DFT results

Formula, Space group, System, Method, Remark, Result
fcc Al(100)/α-Nd2S3(100) interface, -, -, r2SCAN+rVV10, this method failed a lab check: work of separation, work of separation 0.656 J/m²
a-HfO2 with a Sn3Bi overlayer, -, -, r2SCAN with HSE06 band edges, a learned potential made the glass; doubtful, hole barrier 3.77 eV
a-Al2O3 with a Pt3La overlayer, -, -, DFT-r2SCAN, a learned potential made the glass; this method failed a lab check: effective work function on HfO₂, effective work function 4.21 eV
interface of GaAs with Al0.25Ga0.75As0.875Sb0.125 on a (001) GaAs substrate, -, -, HSE06+SOC, -, electron barrier from the first layer into the second 0.207 eV; hole barrier from the first layer into the second -0.0875 eV; theoretical first layer's gap 1.30 eV; theoretical second layer's gap 1.42 eV
a-BeO on a 4H-SiC substrate, -, -, dielectric-dependent PBE0, a learned potential made the glass, theoretical insulator gap 8.33 eV
SnSe(010) [Cmcm]/tetragonal Ca4As2O(001) interface, -, -, r2SCAN+rVV10, -, work of separation 0.666 J/m²; shortest distance across 2.92 Å; interface dipole 0.836 eV
TiO2(101) (rutile structure)/Sn(100) interface, -, -, r2SCAN+rVV10, this method failed a lab check: a work of adhesion's change between two substrates, work of separation 0.490 J/m²; work of adhesion (at most twice the metal's surface energy) 0.494 J/m²; contact angle 99.7 degrees
Hf3AlC2 MAX phase, -, -, DFT-r2SCAN, -, formation energy -0.90 eV/atom
tetragonal Ir3Si(001)/tetragonal CaHCl(001) interface, -, -, r2SCAN+rVV10, -, shortest distance across 2.54 Å; interface dipole 0.835 eV
Pt2Mo-type VNi2, Immm, -, DFT-r2SCAN, -, magnetic moment 0.00 μB/atom
cubic ScPt(111)/cubic Rb2O(111) interface, -, -, r2SCAN+rVV10, -, shortest distance across 2.01 Å; interface dipole 3.27 eV
rhombohedral RbSmSe2(10-14)/tetragonal ZnGeP2(110), -, -, r2SCAN+rVV10 with HSE06 band edges, 4f levels left out, valence offset (film less substrate) -0.250 eV; conduction offset (film less substrate) 0.394 eV
hexagonal Co(0001)/cubic LaP(100) Schottky contact, -, -, r2SCAN+rVV10 with HSE06 band edges, this method failed a lab check: a barrier's change between two metals on one substrate, electron barrier -0.405 eV; hole barrier 0.479 eV
fcc Ag(111)/half-Heusler TmNiSb(110) Schottky contact, -, -, r2SCAN+rVV10 with HSE06 band edges, this method failed a lab check: a barrier's change between two metals on one substrate; 4f levels left out, electron barrier 0.204 eV; hole barrier 0.179 eV
R-3 MnTiO3(0001) on R-3 MgTiO3(0001), -, -, r2SCAN+rVV10 with HSE06 band edges, -, valence offset (film less substrate) 1.78 eV; conduction offset (film less substrate) -0.129 eV
ZrS2/ZrSeS van der Waals heterostructure, -, -, r2SCAN+rVV10 with HSE06 band edges, -, electron barrier from the lower sheet into the upper -0.138 eV
cubic LaSn3(100)/cubic SrO(100) interface, -, -, r2SCAN+rVV10, this method failed a lab check: work of separation, work of separation 0.651 J/m²
"double perovskite Ca3WO6(001)/cubic GaAs(100) interface, coincidence cell 2", -, -, r2SCAN+rVV10, -, work of separation 1.45 J/m²; shortest distance across 1.86 Å; interface dipole -2.33 eV
hexagonal Zr5Al3C(0001)/orthorhombic Ag2BaSnS4(100) Schottky contact, -, -, r2SCAN+rVV10 with HSE06 band edges, this method failed a lab check: a barrier's change between two metals on one substrate, electron barrier 0.806 eV; hole barrier 0.515 eV
GeSe monolayer in contact with Re(10-10), -, -, r2SCAN+rVV10, the sheet didn't stay whole, unrelaxed work of separation 3.98 J/m²; spacing 1.83 Å; work function of the contact 4.81 eV; change of vacuum level on adding the sheet -0.519 eV
trigonal Ta2C(0001)/orthorhombic LaGaO3(110) Schottky contact, -, -, r2SCAN+rVV10 with HSE06 band edges, this method failed a lab check: a barrier's change between two metals on one substrate, electron barrier 2.15 eV; hole barrier 3.36 eV
a-SiO2 with an AuPt overlayer, -, -, r2SCAN with HSE06 band edges, a learned potential made the glass; doubtful, hole barrier 4.20 eV
Lu3Rh2In3, P-62m, "partner: Mg(0001), face: (1 1 1)", r2SCAN+rVV10, -, work of adhesion to Mg(0001) by r2SCAN+rVV10 1.83 J/m²; wetting ratio with Mg(0001) by r2SCAN+rVV10 1.295
RuAl(110) on LiAlO2(100) (γ-LiAlO2 structure), -, -, r2SCAN+rVV10 with HSE06 band edges, -, electron barrier 2.71 eV